Calculated properties

Na4P2S6 (C2/m) was studied in the study of doping limits (r2SCAN, against HSE06's band edges), where its n-type doping limit below the conduction-band bottom equals 1.00 eV, its p-type doping limit above the valence-band top equals 0.82 eV and its higher doping limit equals 1.00 eV.
Within the study of doping limits (r2SCAN, against HSE06's band edges), N2SiSr (P2_1/c) is found to have a n-type doping limit below the conduction-band bottom of 0.44 eV, a p-type doping limit above the valence-band top of 0.12 eV and a higher doping limit of 0.44 eV.
PdSeO4 (C2/c) was studied in the study of doping limits (r2SCAN+rVV10, against HSE06's band edges), where its n-type doping limit below the conduction-band bottom equals 1.08 eV.
Within the study of doping limits (r2SCAN, against HSE06's band edges), kesterite-type CuInS4Zn2 is found to have a n-type doping limit below the conduction-band bottom of 0.38 eV and a p-type doping limit above the valence-band top of 0.43 eV.